Simulation summary

1. (100) AlNb2N3 surface (C2/m), film 9.3 angstroms in thickness: DFT (PBEsol) density of states within about 0.2 eV of the Fermi level 0.349 states/eV per atom
2. (110) ordered W0.2Mo0.8 surface (I4/m), film 9.9 angstroms in thickness: DFT-LDA density of states within about 0.2 eV of the Fermi level 0.739 states/eV per atom
3. (001) pyrite copper disulphide surface, film 5.8 angstroms in thickness: DFT (PBE) density of states within about 0.2 eV of the Fermi level 0.841 states/eV per atom
4. (10-10) titanium surface (P6/mmm), film 6.6 angstroms in thickness: DFT (PBE) density of states within about 0.2 eV of the Fermi level 1.776 states/eV per atom